Computed values

Within MS-PBEl, HfZrAg (I4mm) is found to have a V/N of 21 Å^3/atom.
carbon disulfide (P4_2/mnm) was studied in HSE06+D3, where its V/N equals 31 Å^3/atom.
Ba2SrRuS6 (I4/m) was studied in GGA-PBEsol, where its V/N equals 24 Å^3/atom.
Within GGA-PBEsol, BaAu2HfSe4 (I222) is found to have a V/N of 27 Å^3/atom.
MgAgP (P4/nmm) was studied in r²SCAN, where its V/N equals 18 Å^3/atom.
C6H10S2 (P2_1/c) was studied in r²SCAN+rVV10, where its V/N equals 10 Å^3/atom.
Ti3MoCu3 (R3m) (at 3 GPa) was studied in EAM (force field), where its V/N equals 15 Å^3/atom.
Within PET-MAD-S 1.6 (machine-learned potential), WSe3O12 (C2) (under uniaxial strain of -2% in the [001] direction) is found to have a V/N of 10 Å^3/atom.